Simulation summary

Q: What does PBE+D3(BJ) give for 4Hc-tantalum diselenide [P6<sub>3</sub>mc]?
A: The ΔE (vs. R3m phase) is -0.42 meV/atom.